DFT results

Al1 Se1 Zr1 [P4/nmm], lattice fixed to that of ZrGaSe by PBEsol (remark: without LO-TO splitting) → top optical phonon 398 cm-1